First-principles data

gaseous Mo(dmae) (name: (2-dimethylaminoethoxo)molybdenum) was studied in binary-encounter-Bethe (BEB) theory on G0W0 levels//ωB97X-D3(BJ) (remark: not checked against measurements), where its total electron-impact ionization cross section at the peak equals 23.1 Å² and its incident electron energy at maximum ionization cross section equals 72 eV. a cluster of 2 Sb atoms on the bare ZrN(100) surface (lowest-energy structure lying parallel to the surface) was studied in r2SCAN+rVV10, where its minimum intra-cluster Sb-Sb bond length equals 2.84 Å, its shortest distance to a surface Zr atom equals 3.00 Å, its cluster net charge from Bader analysis equals -1.47 e, its total Hirshfeld spin moment of the cluster equals 0.0 Bohr magnetons and its E<sub>adh</sub>, frozen free-cluster reference (positive = bound) equals 4.21 eV. Within rev-vdW-DF2, a 6-atom W cluster on bare rutile TiO2(110) (lowest form found, unreacted with the surface) (remark: the same calculation in r2SCAN+rVV10 missed its lab check; depends on the slab's thickness) is found to have an excess energy per atom relative to the bulk metal of 2.26 eV and an average energy per atom needed to remove all atoms of the cluster from the surface to vacuum as free atoms of 6.47 eV. a 2-atom Pt cluster on hydroxylated monoclinic HfO<sub>2</sub>(-111), with 2.3 terminal OH and 2.3 bridging OH per nm² (no chemical reaction with the support) was studied in r2SCAN+rVV10 (remark: this method missed its lab check; rests on an intact structure that is metastable against reacting with the surface), where its energy difference between heaped or upright and flat-lying structures (former minus latter) equals 0.70 eV. Within PBE0-D3(BJ) on r2SCAN+rVV10 geometries, the reaction Si-O + CH3OH → Si-OCH3 + H-O of one molecule with one Si-O bond in porous organosilicate glass (SiCOH) with two methyl groups to three Si (modelled as Si27C18O45H54) (at the bond with the lowest transition state found) (remark: barely checked against measurements; the glass is a bond-switching model; probably about 0.2 eV too low, to judge by coupled cluster on molecules) is found to have an E<sub>act</sub> with respect to the molecule's most favorable state next to the bond of 1.11 eV. Within RPBE on r2SCAN geometries, an La atom occupying an Ru site in amorphous Ru<sub>37</sub>Ta<sub>37</sub>N<sub>26</sub> (arithmetic mean over sites) (remark: not checked against measurements; a learned potential made the glass; only 2 sites gave a value) is found to have a substitutional defect formation energy (bulk La and bulk Ru reservoirs) of 1.75 eV. A freestanding 2.23 nm (100) film of tantalum carbide (TaC) [No. 225] (10-layer slab at 300 K, current in the [011] direction, from site projections within atomic spheres) was studied in r²SCAN, where its fraction of the ballistic conductance carried by layer 1 from the top (Ta/C) equals 9.7 %, its fraction of the ballistic conductance carried by layer 2 from the top (Ta/C) equals 11.3 %, its fraction of the ballistic conductance carried by layer 3 from the top (Ta/C) equals 9.8 %, its fraction of the ballistic conductance carried by layer 4 from the top (Ta/C) equals 9.3 % and its fraction of the ballistic conductance carried by layer 5 from the top (Ta/C) equals 9.9 %. Within HSE, the La<sub>Hf</sub>–Ta<sub>Hf</sub> center in ordered Hf<sub>0.5</sub>Zr<sub>0.5</sub>O<sub>2</sub> [No. 7] (polar orthorhombic phase, Hf and Zr in alternate (001) planes, charge +1, spin 1/2, about C1 symmetry, nucleus: Zr with 7 O at 2.01 to 2.33 Å, 2.1 Å from the atom with the most spin) (remark: a lower, rearranged state exists; the isotropic part is numerically unsure by about 3 MHz; the isotropic part lacks core polarization) is found to have a ⁹¹Zr hyperfine interaction tensor eigenvalue closest to zero of 13.4 MHz, an A(⁹¹Zr) principal value (middle in magnitude) of 14.9 MHz and a ⁹¹Zr hyperfine interaction tensor eigenvalue of greatest magnitude of 16.9 MHz. Al(CH<sub>3</sub>)<sub>2</sub> adsorbed on (110)-oriented, Al/Co-terminated CoAl after prior adsorption of 3.3 CH<sub>2</sub>CHCH<sub>2</sub> per nm² (lateral cell area: 0.91 nm²) was studied in RPBE//rev-vdW-DF2 (remark: the same calculation in rev-vdW-DF2 missed its lab check on clean surfaces; an adsorbed state may be short-lived), where its E<sub>ads</sub> − E<sub>ads</sub>(clean surface), positive if weaker equals 0.42 eV. Interstitial H in h-BN [P63/mmc] (net spin 0 μB at charge +1 and 1 μB at charge 0) was studied in HSE (remark: one charge is never the lowest (negative U); such values missed their lab check), where its energy released on relaxing charge state +1 from the equilibrium geometry of charge state 0 to its own equals 3.15 eV, its mean number of phonons emitted (Huang–Rhys factor) on relaxing in charge state +1 from the charge 0 geometry equals 16, its effective phonon frequency ħΩ for charge state +1 in the +1/0 configuration coordinate diagram equals 200 meV, its energy released on relaxing charge state 0 from the equilibrium geometry of charge state +1 to its own equals 1.29 eV, its mean number of phonons emitted (Huang–Rhys factor) on relaxing in charge state 0 from the charge +1 geometry equals 17 and its effective phonon frequency ħΩ for charge state 0 in the +1/0 configuration coordinate diagram equals 74 meV. O<sub>3</sub>(ads) on Ir(111) with an initial EtCp coverage of 1.2 per nm² (lateral cell area: 1.61 nm²) was studied in RPBE//rev-vdW-DF2 (remark: the same calculation in rev-vdW-DF2 missed its lab check on clean surfaces; an adsorbed state may be short-lived; it may split as it lands), where its adsorption energy (negative values indicate binding) equals -1.92 eV. the gas-phase ligand-exchange reaction Hf(CH₃O)₄ + AlCl₃ → Hf(CH₃O)₃Cl + Al(CH₃O)Cl₂ was studied in ωB97X-D3(BJ), where its reaction entropy ΔS<sub>r</sub> (298 K, 1 bar) equals 15.5 J/(mol K) and its reaction zero-point energy change ΔE<sub>ZPE</sub> equals 3.2 kJ mol⁻¹.